Relaxed structures from a DFT study of these cases:
- bulk polar (Pca21) Hf0.5Zr0.5O2; ordered alloy, stress-free
- bulk fcc Rh; stress-free
- a shorted capacitor of polar (Pca21) Hf0.5Zr0.5O2 (111) between Rh(111) electrodes; 6 cation planes thick, ordered alloy, fcc Rh strained to fit the film, abrupt single-domain model

They can include metastable forms, forms that only their symmetry keeps from distorting, and reference structures, such as a clean host or a free molecule. Many lattices were held, and may come from another functional. Learned potentials proposed many of the starting structures, and made any amorphous part.

A periodic stack of film and electrode (2 H, 12 Hf, 50 O, 35 Rh and 12 Zr atoms), relaxed in r2SCAN+rVV10 with its third lattice vector free:
111
Lattice="-3.4862 6.227 0 -7.2698 0 0 1.5025 -1.8032 29.4443" pbc="T T T"
Hf -8.912 3.25 0.165
O -3.467 2.022 0.489
O -8.996 5.39 0.928
O -6.91 2.974 0.969
O -0.604 0.416 1.709
O -4.558 3.778 1.921
O -3.292 0.017 2.07
O -1.827 3.221 2.268
O -5.439 1.19 2.762
Hf -3.52 2.062 2.758
Zr -7.251 2.113 2.897
Zr -8.64 5.295 3.003
Hf -5.131 5.366 3.087
O -6.899 4.131 3.502
O -1.73 1.224 3.809
O -3.191 5.128 3.879
O -4.076 2.561 4.631
O -8.034 5.873 4.952
O -6.798 2.134 5.063
O -5.315 5.347 5.217
O -8.93 3.319 5.666
Hf -6.982 4.162 5.733
Zr -3.474 4.232 5.848
Zr -1.373 1.186 5.928
Hf -5.133 1.271 6.032
O -6.904 0.021 6.447
O -3.186 1.054 6.827
O -5.202 3.347 6.76
O -7.558 4.665 7.597
O -8.037 1.768 7.894
O -3.013 4.25 8.005
O -5.322 1.241 8.157
O -5.143 5.445 8.579
Hf -6.994 0.056 8.681
Zr -3.474 0.123 8.78
Zr -4.869 3.311 8.885
Hf -8.622 3.388 8.981
O -3.125 2.143 9.4
O -8.703 5.465 9.698
O -6.68 3.196 9.794
O -0.299 0.557 10.569
O -4.245 3.92 10.813
O -2.988 0.105 10.9
O -8.803 3.348 11.108
O -5.166 1.361 11.413
Hf -3.226 2.138 11.587
Zr -6.964 2.255 11.748
Zr -8.363 5.44 11.793
Hf -1.323 -0.72 11.953
O -6.58 4.268 12.421
O -1.478 1.392 12.674
O -2.865 5.259 12.753
O -3.928 2.797 13.397
O -4.069 0.083 13.496
O -6.52 2.121 13.886
O -1.457 -0.667 14.135
O -8.54 3.61 14.46
Hf -6.681 4.448 14.571
Zr -1.034 1.391 14.748
Zr -3.231 4.175 14.705
Hf -4.727 1.366 14.89
O -6.426 -0.007 15.224
O -2.898 2.112 15.647
O -5.15 3.484 15.647
O -3.833 -0.371 15.876
H -6.333 -0.108 16.21
O -7.408 1.848 16.579
H -0.603 -0.957 17.071
Rh -3.175 2.236 17.812
Rh -5.211 4.008 17.77
Rh -3.8 -0.413 17.873
Rh -1.159 0.526 17.91
Rh -5.79 1.408 17.917
Rh -7.834 3.225 17.968
Rh -2.575 4.88 17.957
Rh -2.184 -0.674 19.979
Rh -4.245 1.112 19.992
Rh -3.67 3.75 20.032
Rh -6.843 0.217 20.096
Rh -1.636 2.011 20.096
Rh -6.27 2.912 20.092
Rh -8.275 4.679 20.056
Rh -0.654 -0.945 22.208
Rh -5.323 -0.053 22.244
Rh -2.689 0.83 22.21
Rh -7.356 1.723 22.248
Rh -4.724 2.62 22.211
Rh -2.129 3.496 22.241
Rh -6.767 4.387 22.233
Rh -3.747 -0.33 24.324
Rh 0.904 -1.257 24.431
Rh -1.117 0.558 24.416
Rh -5.81 1.423 24.391
Rh -3.176 2.333 24.408
Rh -7.838 3.226 24.429
Rh -5.206 4.109 24.39
Rh -2.2 -0.613 26.486
Rh -4.191 1.161 26.481
Rh -6.273 2.912 26.471
Rh -4.751 -1.444 26.567
Rh -6.861 0.222 26.559
Rh -1.644 2.059 26.595
Rh -3.695 3.787 26.619
O -6.276 2.675 28.424
O 0.451 -0.174 28.58
O -4.094 -0.704 28.676
O -1.757 2.401 28.679
O -3.934 3.546 29.011
Hf -1.998 4.404 29.299
Zr -3.662 1.394 29.365
Zr -5.81 4.422 29.408

A periodic stack of film and electrode (2 H, 12 Hf, 50 O, 35 Rh and 12 Zr atoms), relaxed in r2SCAN+rVV10 with its third lattice vector free:
111
Lattice="-3.4862 6.227 0 -7.2698 0 0 -1.7318 0.5851 29.7179" pbc="T T T"
Hf -9.032 3.293 0.177
O -3.437 2.015 0.519
O -7.066 3.035 0.879
O -8.983 5.323 0.893
O -0.613 0.376 1.703
O -4.671 3.69 2.005
O -3.367 0.044 2.136
O -9.184 3.23 2.281
O -5.519 1.176 2.775
Hf -3.575 2.045 2.783
Zr -7.301 2.137 2.848
Zr -8.705 5.297 2.99
Hf -5.196 5.355 3.058
O -6.985 4.129 3.501
O -1.731 1.231 3.798
O -3.255 5.098 3.885
O -4.105 2.51 4.674
O -8.122 5.849 4.974
O -6.846 2.142 5.067
O -5.387 5.339 5.191
O -8.991 3.307 5.697
Hf -7.045 4.157 5.726
Zr -3.531 4.232 5.828
Zr -1.435 1.185 5.906
Hf -5.193 1.262 6.031
O -10.471 6.246 6.454
O -3.24 1.012 6.843
O -5.253 3.355 6.764
O -7.606 4.646 7.618
O -8.105 1.757 7.905
O -3.065 4.252 8.012
O -5.381 1.234 8.159
O -5.206 5.434 8.619
Hf -10.538 6.278 8.672
Zr -7.017 6.345 8.783
Zr -4.918 3.31 8.867
Hf -8.672 3.385 8.971
O -3.19 2.135 9.405
O -8.751 5.472 9.723
O -6.725 3.148 9.803
O -7.632 0.554 10.564
O -4.293 3.918 10.809
O -6.548 6.341 10.962
O -8.853 3.362 11.116
O -5.207 1.315 11.57
Hf -3.264 2.172 11.592
Zr -7.034 2.222 11.719
Zr -8.392 5.416 11.823
Hf -4.869 5.491 11.955
O -6.63 4.242 12.395
O -1.524 1.369 12.685
O -10.192 5.341 12.775
O -3.943 2.825 13.365
O -7.69 6.045 13.769
O -6.618 2.212 13.875
O -5.05 5.522 14.133
O -8.643 3.546 14.477
Hf -6.748 4.29 14.549
Zr -3.258 4.294 14.722
Zr -8.359 1.309 14.775
Hf -4.911 1.396 14.772
O -10.043 6.372 15.335
O -2.99 1.703 15.444
O -5.076 3.418 15.489
Rh -5.936 0.517 17.353
Rh -3.241 1.453 17.447
Rh -7.375 4.991 17.414
Rh -7.933 2.366 17.455
Rh -5.334 3.26 17.484
Rh -9.95 4.137 17.526
Rh -4.733 5.901 17.504
Rh -1.729 1.165 19.625
Rh -6.38 2.039 19.573
Rh -3.774 2.93 19.603
Rh -5.828 4.723 19.605
Rh -7.859 6.513 19.551
Rh -8.413 3.852 19.656
Rh -10.465 5.611 19.66
Rh -7.442 0.892 21.799
Rh -4.841 1.767 21.766
Rh -9.494 2.663 21.772
Rh -6.861 3.545 21.766
Rh -4.283 4.46 21.783
Rh -8.911 5.317 21.803
Rh -6.29 6.223 21.79
Rh -3.274 1.494 23.913
Rh -7.892 2.374 23.947
Rh -5.314 3.269 23.931
Rh -5.916 0.617 23.969
Rh -9.944 4.144 23.971
Rh -7.342 5.087 23.95
Rh -4.723 5.925 24.011
Rh -3.703 3.002 26.032
Rh -8.424 3.858 26.047
Rh -9.012 1.171 26.096
Rh -5.814 4.825 26.137
Rh -10.499 5.6 26.139
Rh -7.848 6.576 26.066
Rh -6.39 2.074 26.225
O -6.966 3.707 27.459
O -5.071 1.373 27.679
H -9.037 4.784 27.926
H -3.698 1.865 28.241
O -9.822 5.156 28.377
O -2.884 2.192 28.732
O -5.098 4.829 29.037
O -7.43 1.745 29.186
O -7.324 5.875 29.489
Zr -5.62 0.636 29.646
Zr -6.914 3.773 29.648
Hf -5.276 6.775 29.568
